Mo3B2 [P4/mbm, #127] by PBEsol → formation enthalpy -0.43 eV atom⁻¹
FeVF6 [Fm-3m] by r2SCAN (remark: not the ground state) → formation enthalpy -2.88 eV atom⁻¹